Calculated properties

We ran LAK on r2SCAN geometries on an O atom (bonded to 1 In, 1 Ga and 1 Zn; 3.20 Å from the defect) at an O vacancy holding one H (charge +1; as H on metal; the missing O was bonded to 1 Ga and 3 Zn; nearest metals Ga at 1.7 Å, Zn at 2.0 Å, Zn at 2.3 Å, Zn at 2.6 Å and Ga at 3.8 Å) in amorphous InGaZnO4 of low density (4.75 g/cm³) (remark: such values missed their lab check; a learned potential made the glass) and found that its electric quadrupole coupling constant C_Q of the O-17 nucleus is 4.00 MHz.
We ran LAK on r2SCAN geometries on an O atom (bonded to 3 Ga at 1.88 to 1.96 Å) in amorphous gallium zinc oxide with an atomic Ga:Zn ratio of 5:1 (defect-free, melt-quenched sample 2) (remark: such values missed their lab check; a learned potential made the glass) and found that its electric quadrupole coupling constant C_Q of the O-17 nucleus is 5.66 MHz.
When an O atom (neighbours Ga at 1.85 Å (which has 4 O), Ga at 1.86 Å (4 O), Ga at 1.88 Å (5 O); 2.97 Å from the defect) at an O vacancy holding one H (charge +1; as H on metal; the missing O was bonded to 3 Ga; nearest metals Ga at 1.9 Å, Ga at 2.3 Å, Ga at 2.3 Å, Zn at 2.5 Å and Ga at 3.4 Å) in amorphous In-Ga-Zn-O (In:Ga:Zn = 1:2:1) is calculated with HSE06 on r2SCAN geometries (remark: such values missed their lab check; a learned potential made the glass), the electric quadrupole coupling constant C_Q of the O-17 nucleus is 5.78 MHz and the EFG asymmetry parameter η is 0.43.
We ran r2SCAN on an O atom (bonded to 3 In; 3.38 Å from the defect) at interstitial H (charge -1; as H on metal; nearest metals In at 1.9 Å, In at 2.1 Å, In at 2.9 Å, In at 3.0 Å and Zn at 3.4 Å) in amorphous In-Ga-Zn-O (In:Ga:Zn = 4:1:1) (remark: such values missed their lab check; a learned potential made the glass; usually not the lowest form at this charge) and found that its electric quadrupole coupling constant C_Q of the O-17 nucleus is 3.34 MHz and its EFG asymmetry parameter η is 0.67.
When an O atom (bonded to 3 In and 1 Zn at 2.04 to 2.27 Å) in amorphous In-Ga-Zn-O (In:Ga:Zn = 3:1:2) (defect-free, melt-quenched sample 3) is calculated with r2SCAN (remark: such values missed their lab check; a learned potential made the glass), the electric quadrupole coupling constant C_Q of the O-17 nucleus is 2.24 MHz and the EFG asymmetry parameter η is 0.77.
When an O atom (bonded to 4 In; 3.08 Å from the defect) at an O vacancy holding one H (charge +1; as H on metal; the missing O was bonded to 2 In, 1 Ga and 1 Zn; nearest metals Ga at 1.9 Å, In at 2.4 Å, In at 2.5 Å, Zn at 2.6 Å and In at 3.4 Å) in amorphous In-Ga-Zn oxide (In:Ga:Zn = 3:1:1) is calculated with HSE06 on r2SCAN geometries (remark: such values missed their lab check; a learned potential made the glass), the electric quadrupole coupling constant C_Q of the O-17 nucleus is -2.03 MHz.
When an O atom (bonded to 3 Ga at 1.85 to 1.88 Å) in amorphous Ga2O3 (defect-free, quenched sample 3) is calculated with r2SCAN (remark: such values missed their lab check; a learned potential made the glass), the electric quadrupole coupling constant C_Q of the O-17 nucleus is 5.82 MHz and the EFG asymmetry parameter η is 0.38.
We ran LAK on r2SCAN geometries on an O atom (bonded to 3 In and 1 Zn at 2.09 to 2.22 Å) in amorphous indium zinc oxide with an atomic In:Zn ratio of 1:1 (defect-free, melt-quenched sample 4) (remark: such values missed their lab check; a learned potential made the glass) and found that its electric quadrupole coupling constant C_Q of the O-17 nucleus is -1.93 MHz.
We ran r2SCAN on an O atom (bonded to 1 In, 1 Ga and 2 Zn; 3.34 Å from the defect) at interstitial H (charge +1; as a hydroxyl; nearest metals In at 2.6 Å, In at 2.8 Å, Ga at 2.8 Å, In at 2.9 Å and Ga at 3.1 Å) in amorphous In-Ga-Zn-O (In:Ga:Zn = 2:1:1) (remark: such values missed their lab check; a learned potential made the glass) and found that its electric quadrupole coupling constant C_Q of the O-17 nucleus is -1.78 MHz and its EFG asymmetry parameter η is 0.89.
When an O atom (bonded to 2 In and 2 Zn; 2.87 Å from the defect) at interstitial H (charge -1; as a hydroxyl; nearest metals Zn at 2.6 Å, In at 2.7 Å, In at 2.8 Å, Zn at 2.9 Å and Zn at 2.9 Å) in amorphous indium zinc oxide with an atomic In:Zn ratio of 1:3 is calculated with HSE06 on r2SCAN geometries (remark: such values missed their lab check; a learned potential made the glass; it may ionize in a larger cell; metals trap two of the electrons, and in HSE06 such forms are almost never as stable as charge +1; the sign means little, as η is near 1), the electric quadrupole coupling constant C_Q of the O-17 nucleus is 2.18 MHz.
We ran LAK on r2SCAN geometries on an O atom (bonded to 2 In and 2 Zn; 3.97 Å from the defect) at an O vacancy (charge 0; the missing O was bonded to 1 Ga and 3 Zn; nearest metals Zn at 1.5 Å, Ga at 1.5 Å, Zn at 2.0 Å, Zn at 2.3 Å and Zn at 3.4 Å) in amorphous In-Ga-Zn-O (In:Ga:Zn = 1:3:6) (remark: such values missed their lab check; a learned potential made the glass) and found that its electric quadrupole coupling constant C_Q of the O-17 nucleus is -2.22 MHz.
We ran HSE06 on r2SCAN geometries on an O atom (bonded to 2 In and 1 Ga; 2.97 Å from the defect) at interstitial H (charge +1; as a hydroxyl; nearest metals In at 2.5 Å, In at 2.7 Å, Ga at 3.0 Å, In at 3.2 Å and In at 3.3 Å) in amorphous In-Ga-Zn oxide (In:Ga:Zn = 1:4:1) (remark: such values missed their lab check; a learned potential made the glass) and found that its electric quadrupole coupling constant C_Q of the O-17 nucleus is 4.73 MHz.
We ran HSE06 on r2SCAN geometries on an O atom (bonded to 1 In and 2 Ga; 3.03 Å from the defect) at an O vacancy holding two H (charge +2; as one H on metal and a hydroxyl; the missing O was bonded to 1 In and 2 Ga; nearest metals Ga at 1.6 Å, In at 2.1 Å, Ga at 2.7 Å, Ga at 3.0 Å and In at 3.2 Å) in amorphous indium gallium oxide with an atomic In:Ga ratio of 1:1 (remark: such values missed their lab check; a learned potential made the glass; the sign means little, as η is near 1) and found that its electric quadrupole coupling constant C_Q of the O-17 nucleus is 3.52 MHz.
We ran LAK on r2SCAN geometries on an O atom (bonded to 2 In, 1 Ga and 1 Zn; 3.00 Å from the defect) at interstitial H (charge +1; as a hydroxyl; nearest metals Zn at 2.4 Å, In at 2.4 Å, In at 2.7 Å, In at 2.8 Å and In at 3.0 Å) in amorphous In-Ga-Zn-O (In:Ga:Zn = 4:2:3) (remark: such values missed their lab check; a learned potential made the glass) and found that its electric quadrupole coupling constant C_Q of the O-17 nucleus is -2.95 MHz.
When an O atom (neighbours Zn at 1.97 Å (which has 4 O), Zn at 2.03 Å (4 O), In at 2.20 Å (5 O), In at 2.23 Å (6 O); 2.71 Å from the defect) at interstitial H (charge -1; as H on metal; nearest metals In at 1.9 Å, In at 2.0 Å, Zn at 3.1 Å, Zn at 3.3 Å and Zn at 3.5 Å) in amorphous In-Ga-Zn-O (In:Ga:Zn = 2:1:2) is calculated with HSE06 on r2SCAN geometries (remark: such values missed their lab check; a learned potential made the glass; usually not the lowest form at this charge; includes a lasting rearrangement of the glass), the electric quadrupole coupling constant C_Q of the O-17 nucleus is -3.04 MHz and the EFG asymmetry parameter η is 0.42.
When an O atom (bonded to 1 In, 1 Ga and 1 Zn; 3.50 Å from the defect) at interstitial H (charge -1; as a hydroxyl; nearest metals Ga at 2.4 Å, Zn at 2.6 Å, Zn at 2.6 Å, In at 2.8 Å and Ga at 2.9 Å) in amorphous In-Ga-Zn oxide (In:Ga:Zn = 2:2:1) is calculated with LAK on r2SCAN geometries (remark: such values missed their lab check; a learned potential made the glass; it may ionize in a larger cell; metals trap two of the electrons, and in HSE06 such forms are almost never as stable as charge +1), the electric quadrupole coupling constant C_Q of the O-17 nucleus is 4.66 MHz.